crystal; system; method; remark; vacuum-level shift upon adsorption (vs. the adsorbate-free surface) [eV]
α-cristobalite SiO₂(101) surface with 4.9 single silanol groups per nm²; intact adsorbed InMe2(OiPr), adsorbed at an areal density of 0.61/nm²; r²SCAN on r²SCAN+rVV10 geometries; at best metastable, as a reacted form is lower; -0.51
fluorinated monoclinic HfO2(-111), with 18.3 F per nm²; intact adsorbed Si2H6, coverage 0.76 per nm²; r²SCAN on r²SCAN+rVV10 geometries; the surface is metastable, as it has a lower form; -0.46
(100)-oriented Si₀.₅Ge₀.₅ with a bare surface (tilted dimers, p(2×2) superstructure); intact adsorbed ZrCl4, adsorbed at an areal density of 0.82/nm²; r²SCAN on r²SCAN+rVV10 geometries; one random arrangement of the alloy; 0.36